DFT results

elementary step CH<sub>2</sub>CHC(O)CHCHCCH* + O* → CHCHC(O)CHCHCCH* + OH* on Mo(110) by RPBE//rev-vdW-DF2 -> activation barrier from reactants adsorbed at infinite separation 1.51 eV
elementary step CCHCCHO* + O* → CCHCCO* + OH* on Ru(10-11) by rev-vdW-DF2 (remark: this method missed its lab check) -> activation barrier from reactants adsorbed at infinite separation 1.83 eV
RhCl(PF₃)₂* + BH₂* → Rh(PF₃)₂* + BH₂Cl* on Rh(111) by r2SCAN+rVV10//rev-vdW-DF2 (remark: the same calculation in rev-vdW-DF2 missed its lab check; the slab's lower magnetic state isn't used; further bonds break past the saddle) -> activation barrier from reactants adsorbed at infinite separation 0.62 eV
reaction Ti(N(CH3)2)2(C2H5)Cl* + H* → Ti(N(CH3)2)2Cl* + C2H6* on Al-terminated γ-TiAl(110) by r2SCAN+rVV10//rev-vdW-DF2 (remark: the same calculation in rev-vdW-DF2 missed its lab check; the slab's lower magnetic state isn't used) -> activation barrier from reactants adsorbed at infinite separation 1.23 eV
H* + TiF<sub>2</sub>* → HF* + TiF* on Si-terminated C54-structured TiSi<sub>2</sub>(111) by RPBE//rev-vdW-DF2 (remark: the saddle is only one stage's, and another may be higher; DFT didn't follow the whole path) -> activation barrier from reactants adsorbed at infinite separation 1.36 eV
elementary step CH<sub>3</sub>C* + O* → CH<sub>2</sub>C* + OH* on Ir(211) by r2SCAN+rVV10//rev-vdW-DF2 (remark: the same calculation in rev-vdW-DF2 missed its lab check) -> activation barrier from reactants adsorbed at infinite separation 1.30 eV
the reaction CH3CH* + O* → CH2CH* + OH* on Pt(111) by r2SCAN+rVV10//rev-vdW-DF2 (remark: the same calculation in rev-vdW-DF2 missed its lab check) -> activation barrier from reactants adsorbed at infinite separation 1.16 eV
the reaction MoBr4* + SiCl3* → MoBr3* + SiBrCl3* on Si-terminated tetragonal MoSi2(112) by RPBE//rev-vdW-DF2 (remark: close to its periodic image, so may depend on the cell's size; further bonds break past the saddle) -> activation barrier from reactants adsorbed at infinite separation 1.83 eV
elementary step CH<sub>3</sub>N(CH<sub>2</sub>)CH<sub>3</sub>* + O* → CH<sub>3</sub>N(CH)CH<sub>3</sub>* + OH* on W(110) by RPBE//rev-vdW-DF2 -> activation barrier from reactants adsorbed at infinite separation 1.41 eV